{"compound": "B19 MoPt", "method": "r²SCAN", "solar-weighted absorptance of a planar surface [%]": 38, "plasmonic figure of merit −ε′/ε″ at 633 nm": 0.00, "power reflection coefficient at 633 nm [%]": 57, "T_vis (daylight, 10 nm thick film) [%]": 13}
{"compound": "Tl7Se", "space_group": "P4/mmm, tetragonal", "method": "r²SCAN", "net magnetic moment μ [μ_B/atom]": 0.00}
{"compound": "KMgSb", "space_group": "P4/nmm, tetragonal", "method": "r2SCAN+rVV10", "formation energy per atom [eV/atom]": -0.74}
{"compound": "Y2SiBr", "space_group": "P6_3/mmc, hexagonal", "method": "r²SCAN", "net magnetic moment μ [μ_B/atom]": 0.00}